Simulation summary

A carbon substitutional on phosphorus (C_P) in CuIn2PS2 in I-4m2 was studied in r2SCAN with HSE06 band edges, where its transition level above valence band (0/-1) equals 0.05 eV and its transition level below conduction band (0/-1) equals 0.93 eV.

Within DD-RSH-CAM, interstitial H in Hf2ON2 in P1 is found to have a transition level above valence band (+1/-1) of 2.48 eV and a transition level below conduction band (+1/-1) of 1.07 eV.